Experiment gives MnCo2Sn (Fm-3m) an ordered moment of 3.6 μB (L2_1, for Mn). According to BEEF-vdW, MnCo2Sn (Fm-3m) has a density of states within about 0.4 eV of the Fermi energy of 0.416 states/eV per atom, a spin polarization around the Fermi energy of 51.13 % and a maximum local spin moment of 3.167 Bohr magnetons.

According to TM, La<sub>2</sub>GaAl<sub>2</sub>Ge (P-6m2) (remark: doubtful: it includes the strain energy of another functional's geometry) has a formation enthalpy of -0.70 eV atom⁻¹.

According to r2SCAN meta-GGA, Mg<sub>8</sub>Rh<sub>2</sub>Au (P-1) has a density of states within about 0.4 eV of the Fermi energy of 0.337 states/eV per atom.

According to N12, a (100)-oriented Sc<sub>3</sub>Se<sub>2</sub>S surface (Immm) (slab thickness = 5.6 Å) (remark: doubtful: it includes the strain energy of another functional's geometry) has an E<sub>surf</sub> of 0.88 J/m².

At the SOGGA level, a two-dimensional (2D) nanosheet of In<sub>4</sub>Ga<sub>2</sub>Te<sub>3</sub>Se<sub>3</sub> (Cm) (thickness 1 layer) (remark: doubtful) shows a CBM depth below vacuum of 4.15 eV.

At the r2SCAN+D3(BJ) level, Ta substituting for Hf (site 2 of 2) in Hf4ZrS10 (P-3m1) (1 in 12) (remark: doubtful: the moment doesn't fit the electron count, so bands are partly filled on this k-mesh) shows a total magnetic moment per cell of 0.622 Bohr magnetons and a maximum local spin moment of 0.239 Bohr magnetons.

According to HSE06 hybrid DFT, the (110) surface of Pt5Cu4 (I4/mmm) (11.4 Å film) has a calculated band-gap energy of 0.00 eV.

According to r2SCAN meta-GGA, As substituting for Si in Zr3Pd4Ge2Si2 (C2/m) (1 in 6) has a lattice parameter along the a axis of 7.931 angstrom, a unit cell dimension b of 13.36 angstrom, a lattice parameter c of 4.006 angstrom, an average of the 6 shortest interatomic distances from the doping site of 2.551 angstrom and a relative change in volume per atom of 0.682 %.

At the r2SCAN+SOC level, a (11-20)-oriented SrAuAs surface (P6<sub>3</sub>/mmc) (slab thickness = 11.1 Å) shows an E<sub>surf</sub> of 0.85 J/m².

At the r2SCAN meta-GGA level, a (100)-oriented Zr<sub>2</sub>Rh<sub>2</sub>Au surface (P4/mbm) (slab thickness = 7.3 Å) shows a ⟨d<sub>NN</sub>⟩ of 2.699 angstrom, a film thickness measured between the outermost atomic centers of 5.987 angstrom and a shortest interatomic distance of 2.647 angstrom.

According to vdW-DF-cx, a neutral Se vacancy (next to 6 Sr) in Sr3Bi2Se6 (R-3m) (33-atom cell) has a total magnetic moment per cell of 0.000 Bohr magnetons and a maximum local spin moment of 0.000 Bohr magnetons.

According to DFT (PBEsol), the (001) surface of Na4UO5 (I4/m) (4.6 Å film) has an ionization potential (IP) of 4.34 eV.

According to HSE06 hybrid DFT, an O-for-S substitution (O<sub>S</sub>) (6-fold site) in BaHfS<sub>3</sub> (Cmmm) (substitution level 1/18) has a ΔE<sub>sub</sub> of -2.50 eV.

According to B1WC, Cs<sub>2</sub>K<sub>2</sub>Na<sub>4</sub>Te<sub>3</sub>Se (Pm) (remark: doubtful: it includes the strain energy of another functional's geometry) has an excess enthalpy over a mechanical mixture of P21/m CsKNa<sub>2</sub>Te<sub>2</sub> and P21/m CsKNa<sub>2</sub>Se<sub>2</sub> of 10.04 meV atom⁻¹.

At the DFT-LDA level, a (100)-oriented Ca<sub>2</sub>Zr<sub>3</sub>O<sub>8</sub> surface (C2/m) (slab thickness = 5.2 Å) (remark: doubtful: it includes the strain energy of another functional's geometry) shows an E<sub>surf</sub> of 0.92 J/m².

At the HLE17 level, SnZrNb<sub>2</sub>S<sub>8</sub> (P3m1) shows a density of states within about 0.4 eV of the Fermi energy of 0.385 states/eV per atom.

According to r2SCAN meta-GGA, a neutral Ge-on-Si antisite in Ge4Si (I41/amd) (50-atom cell, Si-rich) has a defect formation enthalpy ΔH<sub>f</sub> of -0.05 eV.

According to DFT-LDA, a Ga-for-Ge substitution (Ga<sub>Ge</sub>) in TaW<sub>4</sub>Ge<sub>2</sub>Si<sub>8</sub> (I4/mmm) (doped with 25% gallium) has a density of states within about 0.4 eV of the Fermi energy of 0.200 states/eV per atom.

At the DFT (PBEsol) level, a (100)-oriented Mg<sub>3</sub>Rh<sub>2</sub>Zn<sub>4</sub> surface (C2/m) (slab thickness = 8.3 Å) shows an E<sub>surf</sub> of 1.55 J/m².

According to WC, TiPd<sub>4</sub> (I4/m) has a calculated band-gap energy of 0.00 eV.

According to HSE06 hybrid DFT, a neutral missing Pd atom (v<sub>Pd</sub>) (7-fold site) in Pd<sub>2</sub>Te<sub>3</sub> (P-3m1) (in the tellurium-rich limit, using a cell of 30 atoms) (remark: doubtful: it includes the strain energy of another functional's geometry) has a defect formation enthalpy ΔH<sub>f</sub> of 0.51 eV.

According to HSE06 hybrid DFT, a (100)-oriented Ni<sub>2</sub>AuIn<sub>2</sub> surface (P4/mbm) (slab thickness = 13.7 Å) has a WF of 4.17 eV.

According to mBJ, Al substituting for Ge in Sr3GeO5 (P-43m) (1 in 4) has a total magnetic moment per cell of 1 Bohr magnetons and a maximum local spin moment of 0.243 Bohr magnetons.

According to DFT (PBEsol), a (100)-oriented IrIn<sub>3</sub> surface (Pnma) (slab thickness = 11.2 Å) has a density of states within about 0.4 eV of the Fermi energy of 0.482 states/eV per atom.